First-principles data

With RPBE, we obtain for phosphorus impurity at the (112̄1)[11̄00] symmetric tilt boundary in hexagonal close-packed ruthenium (one solute atom per 0.84 nm²) (remark: the same calculation in r2SCAN missed its lab check) an E_seg,min (from a bulk Ru substitutional site, negative if bound) of -1.10 eV.